At the DFT-r2SCAN level, orthorhombic Pd₃AgAu₂ (space group Cmmm, No. 65) shows an interband ε2 (0.5 eV) of 27, an interband ε2 (0.75 eV) of 26, an interband ε2 (1 eV) of 24, an interband ε2 (1.25 eV) of 21, an interband ε2 (1.5 eV) of 18 and an interband ε2 (2 eV) of 15.
At the DFT-r2SCAN level, tetragonal Rh₅Pt (space group P4/mmm, No. 123) shows an interband ε2 (0.5 eV) of 125, an interband ε2 (0.75 eV) of 73, an interband ε2 (1 eV) of 60, an interband ε2 (1.25 eV) of 51, an interband ε2 (1.5 eV) of 43 and an interband ε2 (2 eV) of 29.